CuMnI₃ in C222₁, #20 by r²SCAN+rVV10 => enthalpy of formation -0.52 eV atom⁻¹
Rb2KIrO6 in C2/m, no spin by DFT-r2SCAN => enthalpy of formation -1.11 eV atom⁻¹